Computed values

1. GdCu5 (space group P6/mmm), +1% uniaxial strain along [11-20]: GGA-PBEsol mean lateral strain ε_lat -0.327 %
2. InScSe₃ (space group P6₃/mmc): PW91 formation enthalpy -0.98 eV per atom
3. AgCuAl2 (space group P-3m1): AM05 DOS near EF (about ±0.2 eV) 0.385 states/eV per atom, average band velocity magnitude at EF 9.986 10⁵ m/s
4. CdGeN₂ (space group R3m), +1% isotropic strain within the (0001) plane: PET-OMAD-S (machine-learned potential) cell volume per atom 13.6 Å3/atom